Task: estimate the BEEF-vdW result for the (110) facet of tetragonal Rh4PtAl5 (space group P4/mmm) (thickness t = 4.2 Å).
Answer: work function 5.0 eV

Task: estimate the PBEsol result for the (100) facet of tetragonal UPTe (space group I4/mmm) (thickness t = 8.0 Å).
Answer: work function 4.9 eV

Task: estimate the MVS result for a slab cut parallel to the (100) plane of BaMgAu2Zn (about 9 Å thick, with cadmium in place of the outermost gold).
Answer: work function 3.1 eV

Task: estimate the PBEsol result for the (001) surface of Hf2CrN3 (space group Immm) (18.4 Å film).
Answer: work function 3.6 eV

Q: What does r²SCAN+SOC give for the (100) facet of orthorhombic La3Cu (space group Imm2) (thickness t = 3.6 Å)?
A: The work function is 2.8 eV.

Q: What does HSE06 give for the (110) facet of tetragonal TiAgAl2 (space group P4mm) (thickness t = 4.2 Å)?
A: The work function is 4.2 eV.

Task: estimate the GAM result for the (110) facet of tetragonal V8Co (space group I4/mmm) (thickness t = 12.3 Å).
Answer: work function 4.6 eV

Task: estimate the r²SCAN+rVV10 result for the (10-11) facet of rhombohedral Sc2Ag2C (space group R-3m) (thickness t = 11.2 Å) (remark: doubtful: the cells may differ in a second way, such as a distortion that only some of them made, so their differences needn't come from the stated change).
Answer: work function 3.0 eV

Q: What does r2SCAN give for a (110) film of Sr2PdAg (about 13 Å thick, with Au for the outermost Ag)?
A: The work function is 2.5 eV.

Q: What does HSE06 give for the (101) facet of tetragonal LaGa6 (space group P4/nbm) (thickness t = 7.1 Å)?
A: The work function is 4.2 eV.

Task: estimate the PBEsol result for the (0001) surface of Mg2RuIn (space group P63/mmc) (12.5 Å film).
Answer: work function 3.3 eV

Task: estimate the r²SCAN+rVV10 result for the (110) facet of orthorhombic titanium monotelluride (space group Pnma) (thickness t = 9.7 Å).
Answer: work function 4.2 eV